First-principles data

Crystal; Case; Theory; Remark; C_Q(¹⁷O) [MHz]; Asymmetry parameter η of the electric field gradient tensor
amorphous InGaZnO4 of low density (5.24 g/cm³); "O atom (bonded to 1 Ga and 2 Zn; 2.98 Å from the defect) at an O vacancy holding one H (charge -1; as H on metal; the missing O was bonded to 2 In and 2 Zn; nearest metals In at 1.5 Å, In at 2.1 Å, Zn at 2.5 Å, Zn at 2.6 Å and Ga at 3.9 Å)"; r2SCAN; "such values missed their lab check; a learned potential made the glass; metals trap two of the electrons, and in HSE06 such forms are almost never as stable as charge +1"; 3.08; 0.81